Calculated properties

r²SCAN predicts that Ba4Ca8H21F3 in P321 has a volume of 14 Å³/atom.
r²SCAN predicts that Na₂BaMg(PO₄)₂ in P3̄ has a bulk modulus of 88 GPa.
RPBE gives the (011) surface of MoOsBe in Ima2 an adsorption energy of O by RPBE of -1.74 eV, an adsorption energy of N by RPBE of -1.70 eV and an adsorption energy of N less that of O by RPBE of 0.05 eV.
r2SCAN+rVV10 predicts that Mg6Sb2Te3 in Imm2 has a formation energy of -0.7 eV/atom.
r²SCAN gives CaCu₂O₄ in Fmmm a density of 4.37 g/cm³, an energy above competing phases of 84 meV/atom and a cohesive energy of 4.45 eV/atom.
r2SCAN+U+rVV10 predicts that La₃MoO₆ in R3̄ (remark: the magnetic order is undecided) has a largest atomic moment of 1.85 μB, a magnetisation of 0.00 T and a lead of parallel spins over the best other order of -1 meV per magnetic atom.
r2SCAN+D4 gives TaTe₂ in C2/m a volume of 27 Å³/atom.
r2SCAN+rVV10 predicts that Zn₅In₂Sn₅N₁₂ in Cm has a volume of 14 Å³/atom.